LAK on r2SCAN geometries run on amorphous InGaZnO4 cooled from the melt at 270 K/ps, Zn atom (neighbours O at 1.98, 2.05, 2.09 and 2.33 Å; H at 1.74 Å; nearest metal In at 3.10 Å; 1.74 Å from the defect) at interstitial H (charge -1; as H on metal; nearest metals Zn at 1.7 Å, In at 2.0 Å, Zn at 2.1 Å, Ga at 2.7 Å and Ga at 3.4 Å) (remark: such values missed their lab check; a learned potential made the glass; usually not the lowest form at this charge; the sign means little, as η is near 1) finished: ⁶⁷Zn quadrupole coupling constant (C_Q) = -20.6 MHz, quadrupole asymmetry parameter η = 0.95